First-principles data

1. Pt5HgZn4 (P4/mmm), (001) surface: DFT (r2SCAN) surface energy σ 1.1 J m-2
2. Ca4LaBiTa2O12 (P1), (112) surface: DFT (r2SCAN) surface energy σ 1.2 J m-2
3. Ti5CS4 (R-3m), (01-15) surface: DFT (r2SCAN) surface energy σ 1.7 J m-2
4. (110)-oriented La1 Li1 Mg2 surface (#225): DFT (r2SCAN) surface energy σ 0.7 J m-2
5. (10-14)-oriented Al1 Co1 O3 surface (#161), ISPIN = 1: DFT (r2SCAN) (remark: may be polar) surface energy σ 2.6 J m-2
6. (201)-oriented Au1 Ir3 O8 surface (#65): DFT (r2SCAN) surface energy σ 1.3 J m-2
7. HBO2 (Pna21), (010) surface: DFT (r2SCAN) surface energy σ 0.1 J m-2
8. (001)-oriented Al1 Be2 Cu1 Te4 surface (#121): r2SCAN+rVV10 surface energy σ 0.7 J m-2
9. (001)-oriented Co4 Ga1 Mn2 Sc1 surface (#123): DFT (r2SCAN) surface energy σ 1.9 J m-2
10. LiAgAl2Te4 (I-4), (100) surface: r2SCAN+rVV10 surface energy σ 0.6 J m-2
11. (310)-oriented γ-silicon nitride surface: r2SCAN+rVV10 surface energy σ 3.4 J m-2 [expt.: Si3N4 (phase not stated): mean surface energy = 1.8 J/m² (clean powder)]
12. (11-20)-oriented B1 C2 N1 surface (#160): DFT (r2SCAN) surface energy σ 4.3 J m-2
13. (20-21)-oriented Au2 Ba1 surface (#191): r2SCAN+rVV10 surface energy σ 0.8 J m-2
14. (11-1)-oriented Ca4 O20 Si4 Ti3 Zr1 surface (#2): DFT (r2SCAN) surface energy σ 0.8 J m-2
15. (10-1)-oriented Ir1 Se5 Tb6 surface (#12): DFT (r2SCAN) surface energy σ 0.8 J m-2
16. Pt2AgCd (I4/mmm), (213) surface: DFT (r2SCAN) surface energy σ 1.4 J m-2
17. YNiAs (P63/mmc), (10-14) surface, no spin: DFT-PBEsol surface energy σ 1.3 J m-2
18. (331)-oriented In1 Mg23 Sr6 surface (#225): DFT (r2SCAN) surface energy σ 0.7 J m-2
19. VO2Cl (vanadium dioxide chloride) (#62), (301) slab: r2SCAN+rVV10 surface energy σ 0.2 J m-2
20. (331)-oriented In8 O8 Sn1 surface (#225): DFT (r2SCAN) surface energy σ 0.5 J m-2
21. (102)-oriented Sb1 Te5 surface (#10): r2SCAN+rVV10 surface energy σ 0.4 J m-2
22. (12-1)-oriented Ge1 O14 Si3 Y4 surface (#6): DFT (r2SCAN) surface energy σ 1.2 J m-2
23. (100)-oriented Cd1 Mg2 Sb6 Sr3 Zn3 surface (#62): DFT (r2SCAN) (remark: may be polar) surface energy σ 0.5 J m-2
24. (11-20)-oriented Cd5 S1 Se4 surface (#156): r2SCAN+rVV10 surface energy σ 0.5 J m-2
25. (21-30)-oriented N8 Ti1 Zn4 Zr3 surface (#156): DFT-PBEsol surface energy σ 1.7 J m-2
26. (103)-oriented Ga2 Ge1 Mg1 P4 surface (#121): DFT (r2SCAN) surface energy σ 0.9 J m-2
27. (001)-oriented Al2 Mo3 Ru1 Tc4 surface (#123): DFT-PBEsol surface energy σ 2.5 J m-2
28. YW4C4 (I4/m), (130) surface: DFT (r2SCAN) surface energy σ 2.1 J m-2
29. (100)-oriented Al1 Fe5 S8 surface (#216): DFT (r2SCAN) surface energy σ 0.4 J m-2
30. Co4N (tetracobalt nitride) (#221), (111) slab: DFT (r2SCAN) surface energy σ 2.0 J m-2
31. (110)-oriented Be2 Cl1 F7 surface (#9): r2SCAN+rVV10 surface energy σ 0.4 J m-2
32. (130)-oriented Hf1 N3 Tm2 surface (#71): DFT (r2SCAN) surface energy σ 1.4 J m-2